Task: estimate the TASK on r2SCAN geometries result for Be-doped InGaZnO4 (R3m, 11.1% of Zn sites substituted, 1.4×10²¹ cm⁻³) (crystal with Ga and Zn in separate layers, periodic array of neutral dopants, at the undoped r2SCAN lattice, no spin-orbit coupling) (remark: not checked against measurements).
Answer: dopant scattering potential for electrons (rms matrix element times cell volume, between states 0.73 Å⁻¹ apart and 1.51 eV from the band edge) 19 eV Å³

Q: What does r2SCAN give for S-doped GaAs (F-43m, 3.4×10²⁰ cm⁻³, 1.56% of As sites substituted) (periodic array of neutral dopants, at the undoped r2SCAN lattice, no spin-orbit coupling) (remark: not checked against measurements)?
A: The dopant scattering potential for electrons (rms matrix element times cell volume, between states 0.96 Å⁻¹ apart and 0.43 eV from the band edge) is 160 eV Å³.

Q: What does LAK on r2SCAN geometries give for P-4m2 Si3Ge with 2.5×10²⁰ C atoms/cm³ occupying 2.08% of the Ge positions (ordered alloy, periodic array of neutral dopants, at the undoped r2SCAN lattice, no spin-orbit coupling) (remark: not checked against measurements)?
A: The dopant scattering potential for electrons (rms matrix element times cell volume, between states 0.38 Å⁻¹ apart and 0.18 eV from the band edge) is 94 eV Å³.

Task: estimate the HSE06 on r2SCAN geometries result for Mo-doped SnO2 (P42/mnm, 4.17% of Sn sites substituted, 1.1×10²¹ cm⁻³) (periodic array of neutral dopants, at the undoped r2SCAN lattice, no spin-orbit coupling) (remark: not checked against measurements).
Answer: dopant scattering potential for electrons (rms matrix element times cell volume, between states 0.65 Å⁻¹ apart and 1.50 eV from the band edge) 60 eV Å³

Q: What does TASK on r2SCAN geometries give for ZnO:Se (P63mc, [Se] = 2.6×10²¹ cm⁻³, 6.25% of O sites) (periodic array of neutral dopants, at the undoped r2SCAN lattice, no spin-orbit coupling) (remark: not checked against measurements)?
A: The dopant scattering potential for electrons (rms matrix element times cell volume, between states 0.60 Å⁻¹ apart and 1.05 eV from the band edge) is 57 eV Å³.

Task: estimate the LAK on r2SCAN geometries result for Te-doped InAs (F-43m, 6.6×10²⁰ cm⁻³, 3.7% of As sites substituted) (periodic array of neutral dopants, at the undoped r2SCAN+rVV10 lattice, no spin-orbit coupling) (remark: not checked against measurements).
Answer: dopant scattering potential for electrons (rms matrix element times cell volume, between states 0.60 Å⁻¹ apart and 1.21 eV from the band edge) 22 eV Å³

Task: estimate the r2SCAN result for Ge (Fd-3m) with P on 1.56% of the Ge sites (6.8×10²⁰ cm⁻³) (periodic array of neutral dopants, at the undoped r2SCAN lattice, no spin-orbit coupling, conduction band edge taken at L) (remark: not checked against measurements).
Answer: dopant scattering potential for electrons (rms matrix element times cell volume, between states 0.96 Å⁻¹ apart and 0.02 eV from the band edge) 100 eV Å³

Q: What does LAK on r2SCAN geometries give for β-Ga2O3 (C2/m) with Y on 4.17% of the Ga sites (1.6×10²¹ cm⁻³) (periodic array of neutral dopants, site beside 6 O, at the undoped r2SCAN lattice, site symmetry m, no spin-orbit coupling) (remark: not checked against measurements)?
A: The dopant scattering potential for electrons (rms matrix element times cell volume, between states 0.67 Å⁻¹ apart and 1.21 eV from the band edge) is 43 eV Å³.

Q: What does LAK on r2SCAN geometries give for I-doped β-Ga2O3 (C2/m, 2.78% of O sites substituted, 1.6×10²¹ cm⁻³) (periodic array of neutral dopants, site beside 3 Ga (1 of them tetrahedral), at the undoped r2SCAN lattice, no spin-orbit coupling) (remark: not checked against measurements; forms that distort the whole host were lower)?
A: The dopant scattering potential for electrons (rms matrix element times cell volume, between states 0.67 Å⁻¹ apart and 1.21 eV from the band edge) is 78 eV Å³.

Task: estimate the TASK on r2SCAN geometries result for P6_3mc ZnO with a substitutional Sb_Zn concentration of 8.8×10²⁰ cm⁻³ (2.08% of Zn sites) (periodic array of neutral dopants, at the undoped r2SCAN lattice, site symmetry 3m, no spin-orbit coupling) (remark: not checked against measurements; another form is close in energy, and other methods may prefer it).
Answer: dopant scattering potential for electrons (rms matrix element times cell volume, between states 0.60 Å⁻¹ apart and 1.05 eV from the band edge) 86 eV Å³

Task: estimate the r2SCAN result for SiC (polytype 3C, space group F-43m, dopant Ge, C-site dopant occupancy 3.12%, concentration 1.5×10²¹ cm⁻³) (periodic array of neutral dopants, at the undoped r2SCAN lattice, no spin-orbit coupling) (remark: not checked against measurements).
Answer: dopant scattering potential for electrons (rms matrix element times cell volume, between states 1.44 Å⁻¹ apart and 0.00 eV from the band edge) 60 eV Å³

Task: estimate the r2SCAN result for 7.6×10²⁰ cm⁻³ As-doped SiC (polytype 3C, F-43m, C-site dopant fraction 1.56%) (periodic array of neutral dopants, at the undoped r2SCAN lattice, no spin-orbit coupling) (remark: not checked against measurements).
Answer: dopant scattering potential for electrons (rms matrix element times cell volume, between states 1.44 Å⁻¹ apart and 0.00 eV from the band edge) 100 eV Å³

Q: What does TASK on r2SCAN geometries give for silicon (space group Fd-3m) substitutionally doped with antimony to 7.7×10²⁰ atoms/cm³ (1.56 atomic percent) (periodic array of neutral dopants, at the undoped r2SCAN lattice, no spin-orbit coupling) (remark: not checked against measurements)?
A: The dopant scattering potential for electrons (rms matrix element times cell volume, between states 0.58 Å⁻¹ apart and 0.04 eV from the band edge) is 15 eV Å³.

Q: What does TASK on r2SCAN geometries give for ZnO:Nb (P63mc, [Nb] = 1.2×10²¹ cm⁻³, 2.78% of Zn sites) (periodic array of neutral dopants, at the undoped r2SCAN lattice, site symmetry m, no spin-orbit coupling) (remark: not checked against measurements; another form is close in energy, and other methods may prefer it)?
A: The dopant scattering potential for electrons (rms matrix element times cell volume, between states 0.60 Å⁻¹ apart and 1.05 eV from the band edge) is 35 eV Å³.

Q: What does r2SCAN give for β-phase Ga2O3 (C2/m) doped on Ga sites to Hf/(Hf + Ga) = 1.67 at.% (6.3×10²⁰ Hf atoms/cm³) (periodic array of neutral dopants, site beside 6 O, at the undoped r2SCAN lattice, no spin-orbit coupling) (remark: not checked against measurements)?
A: The dopant scattering potential for electrons (rms matrix element times cell volume, between states 0.56 Å⁻¹ apart and 0.92 eV from the band edge) is 11 eV Å³.

Task: estimate the TASK on r2SCAN geometries result for SnO2 (space group P42/mnm) with 2.08% of the Sn atoms replaced by Zr (5.7×10²⁰ cm⁻³) (periodic array of neutral dopants, at the undoped r2SCAN lattice, no spin-orbit coupling) (remark: not checked against measurements).
Answer: dopant scattering potential for electrons (rms matrix element times cell volume, between states 0.57 Å⁻¹ apart and 1.07 eV from the band edge) 66 eV Å³